Calculated properties

- Mo$_{2}$GaC MAX phase [P6$_{3}$/mmc, #194]: DFT (LDA) density of states within about 0.4 eV of the Fermi energy 0.590 states/eV per atom
- W$_{3}$MoSi$_{8}$ [P4/mmm, #123], neutral silicon vacancy (site 3 of 4), 48-atom cell, from the pure elements: DFT-HSE06 (remark: doubtful: it includes the strain energy of another functional's geometry) defect formation energy 3.1 eV
- W$_{2}$SeTe$_{3}$ [P$\bar{3}$m1, #164], neutral interstitial hydrogen, 48-atom cell, from the pure elements: DFT-r2SCAN (remark: doubtful: it includes the strain energy of another functional's geometry) defect formation energy 0.8 eV
- Hf$_{2}$SnGeO$_{8}$ [I$\bar{4}$m2, #119]: mBEEF effective mass of electrons 0.46 m_e
- Mn$_{2}$Fe$_{4}$Pt$_{3}$Ni$_{3}$ [P4mm, #99]: DFT-PBEsol C$_{13}$ 163.9 GPa, C$_{33}$ 293.8 GPa, C$_{44}$ 121.6 GPa, polycrystalline Poisson's ratio ν (Hill average) 0.296
- SrMg2Zn2 [I4/mmm], neutral Zn vacancy, 25-atom cell, from the pure elements: DFT-r2SCAN defect formation energy 0.8 eV
- Ta$_{2}$MoPd [P4/mmm, #123]: DFT-PBEsol (remark: without LO-TO splitting) highest Γ-point phonon frequency 239 cm^-1
- Ti$_{2}$ZnO [Cmcm, #63]: DFT-r2SCAN formation energy from the elements -1.5 eV/atom